In₂Al₃As₂Sb₃ in #160
functional: SG4
calculated electronic band gap: 0.0 eV